We ran TASK on Hf on Ga's site near the interface of amorphous Al2O3 on β-Ga2O3(-201) (2.3 Å into the β-Ga2O3 from interface 1) (remark: one site in one model; shallow levels aren't counted) and found that its stable charge across the gap of β-Ga2O3 is 1 e.